Computed values

Within HSE06+D3, TiRh (space group P4/mmm) is found to have a spin magnetic moment μS on the titanium atom of 0.44 μB.